compound & symmetry & method & formation energy [eV/atom] \\
\hline
trigonal ScPd$_{2}$AgGa$_{2}$ & P-3m1, No. 164 & DFT (r2SCAN) & -0.62 \\